Computed values

In2VO5 in Pna2_1 was studied in r²SCAN+U, where its average on-site force constant of In equals 230 N/m, its average on-site force constant of V equals 403 N/m and its average on-site force constant of O equals 198 N/m.
Electrons in BaGaSnH in P3m1 was studied in r²SCAN with spin–orbit coupling (remark: The undoped crystal's own electrons and holes change the coefficient by 10 μV/K or more up to 10¹⁸ per cm³ at 900 K, and the second set's often at heavier doping and lower temperature too. Those values hang on the gap, and on giving electrons and holes the same relaxation time. r2SCAN usually makes a gap too narrow. HSE06 gives these bands a gap of 0.69 eV), where its thermoelectric power at room temperature and a carrier density of 1e+18 cm⁻³ equals -170 μV K⁻¹, its thermoelectric power at room temperature and a carrier density of 1e+19 cm⁻³ equals -104 μV K⁻¹, its thermoelectric power at room temperature and a carrier density of 1e+20 cm⁻³ equals -108 μV K⁻¹ and its thermoelectric power at room temperature and a carrier density of 1e+21 cm⁻³ equals -32 μV K⁻¹.
Within r²SCAN with spin–orbit coupling, electrons in the conduction band of CsSn2Br5 in I4/mcm is found to have a maximum PF/τ at room temperature with a Seebeck coefficient of at least 100 μV/K in magnitude of 7.1 ×10¹⁰ W/(m K² s) and a maximum PF/τ at 600 K with a Seebeck coefficient of at least 100 μV/K in magnitude of 14 ×10¹⁰ W/(m K² s).
Within r²SCAN, NdTl3 in Pm-3m is found to have a superconducting Tc at mu* = 0.10 in the absence of 4f moments of 1.6 K and a superconducting Tc at mu* = 0.16 in the absence of 4f moments of 0.63 K.
D023-ZrGa3 in I4/mmm was studied in r²SCAN, where its plasma energy ħω_p along a equals 5.5 eV and its c-axis plasma frequency equals 3.6 eV.
P-type transport in InSiSe3 in P-31m was studied in HSE06 with spin–orbit coupling, where its thermoelectric power at 600 K and a carrier density of 1e+18 cm⁻³ equals 699 μV K⁻¹, its thermoelectric power at 600 K and a carrier density of 1e+19 cm⁻³ equals 501 μV K⁻¹, its thermoelectric power at 600 K and a carrier density of 1e+20 cm⁻³ equals 304 μV K⁻¹ and its thermoelectric power at 600 K and a carrier density of 1e+21 cm⁻³ equals 124 μV K⁻¹.
chalcocyanite (CuSO4) (at T = 600 K) was studied in r²SCAN, where its phononic part of the thermal conductivity for heat flow along the crystallographic a axis equals 1.7 W/mK, its phonon thermal conductivity along b equals 1.5 W/mK and its lattice thermal conductivity κl in the c direction equals 1.3 W/mK.
Within r²SCAN with spin–orbit coupling, electrons in the conduction band of NaCuO2 in C2/m (remark: The undoped crystal's own electrons and holes change the coefficient by 10 μV/K or more up to 10¹⁸ per cm³ at 600 K and up to 10¹⁹ at 900 K, and the second set's often at heavier doping and lower temperature too. Those values hang on the gap, and on giving electrons and holes the same relaxation time. r2SCAN usually makes a gap too narrow. HSE06 gives these bands a gap of 2.52 eV) is found to have a thermoelectric power at 600 K and a carrier density of 1e+18 cm⁻³ of -681 μV K⁻¹, a thermoelectric power at 600 K and a carrier density of 1e+19 cm⁻³ of -496 μV K⁻¹, a thermoelectric power at 600 K and a carrier density of 1e+20 cm⁻³ of -302 μV K⁻¹ and a thermoelectric power at 600 K and a carrier density of 1e+21 cm⁻³ of -137 μV K⁻¹.
Co(HSeO3)2·2H2O in P2_1/c was studied in r²SCAN+U+rVV10 and HSE06, where its high-frequency dielectric constant equals 2.90, its ionic dielectric constant equals 2.82, its optical index n equals 1.70, its linear birefringence equals 0.105, its sub-gap reflectivity R equals 0.068 and its electronic polarizability αe equals 15.9 Å³ per formula unit.
ottemannite Sn2S3 in Pnma was studied in r²SCAN+rVV10 and r²SCAN, where its Fröhlich electron-phonon coupling parameter for holes equals 1.37, its stabilisation energy of the hole polaron equals 37 meV, its hole-polaron mass m_pol equals 0.98 m0 and its mean energy of the longitudinal polar phonons equals 27 meV.
Sm2Be2GeO7 in P-42_1m (at T = 600 K) was studied in r²SCAN, where its phononic part of the thermal conductivity for heat flow along the crystallographic a axis equals 3.5 W/mK, its phonon thermal conductivity along b equals 3.5 W/mK and its lattice thermal conductivity κl in the c direction equals 3.9 W/mK.
Within r²SCAN, Li3AmSb2 in P-3m1 (remark: without LO-TO splitting) is found to have a highest Γ-point phonon frequency of 378 cm^-1.